Computed values

diamond cubic Si [Fd-3m], Ga on Si's site next to Zn on Si's site, charge 0, spin 1/2, about Cs symmetry, nucleus: Si with 4 Si at 2.35 to 2.36 Å, 2.35 Å from the atom with the most spin, mean of 2 alike | PBEsol on HSE06 geometries (remark: probably depends on the cell's size; the isotropic part lacks core polarization) | A_iso(²⁹Si) -2.16 MHz | anisotropic ²⁹Si hyperfine constant b (A∥ = a + 2b) -3.11 MHz